With PBE0-D3(BJ)//ωB97X-D3(BJ), we obtain for the gas-phase ligand-exchange reaction GaHF₂ + AlH₃ → GaH₂F + AlH₂F (remark: not checked against measurements) a reaction enthalpy at 298 K of -98.2 kJ/mol.
With r²SCAN, we obtain for zinc blende ZnS doped with 16.7% Ca on the cation sites (zero stress, one Zn₄₀Ca₈S₄₈ special quasirandom structure (SQS)) (remark: not checked against measurements) an energy relative to the wurtzite phase of 9.8 meV per formula unit.